cubic ordered Nb₃Al₀.₅Ga₀.₅ in Pm3̄ / DFT-PBEsol / formation enthalpy -0.20 eV/atom
tetragonal Cu₅Pt in P4/mmm / r2SCAN+SOC / formation enthalpy -0.05 eV/atom
rhombohedral AlCu₄Ni₂ in R3m / DFT-PBEsol / formation enthalpy -0.04 eV/atom
tetragonal SnNa₂MgSe₄ in I4̄ / r2SCAN+SOC / formation enthalpy -1.06 eV/atom
monoclinic ZrMgNa₂SeS₃ in C2/m, ordered, space group C2/m, 44% unlike pairs / PET-OMAD-S (machine-learned potential) / formation enthalpy -1.43 eV/atom
ZrNi3Ge2 in P63/mmc / DFT-r2SCAN / formation enthalpy -0.54 eV/atom
CoNi2Pd3 in R32 / DFT-PBEsol / formation enthalpy 0.10 eV/atom
hexagonal GaAlZn₄O₇ in P6₃/mmc / DFT (LDA) (remark: doubtful: it includes the strain energy of another functional's geometry) / formation enthalpy -2.03 eV/atom